1. FeLiRb₂F₆ (112̄0) surface (P3̄m1), 9.1 Å film: PBE total magnetic moment per atom 0.50 μ_B/atom